compound	case	theory	remark	total energy relative to the ferroelectric orthorhombic (Pca2_1) film [meV per formula unit]
P21/c HfO2	pinned to the (101) surface mesh of the polar phase at 0% biaxial strain, own lowest-energy film orientation	r2SCAN+rVV10	not checked against measurements; the monoclinic phase is strongly distorted	71.5